Simulation summary

We ran r2SCAN+rVV10 on SnSb4Se4 (space group P-3m1) and found that its specific surface energy of the easiest face in its most favourable termination is 0.20 J/m^2 and its work function Φ for the most stable facet and termination is 4.87 eV.

We ran r2SCAN on Y2Zn2Te (space group P-6m2) and found that its specific surface energy of the easiest face in its most favourable termination is 0.84 J/m^2 and its work function Φ for the most stable facet and termination is 4.36 eV.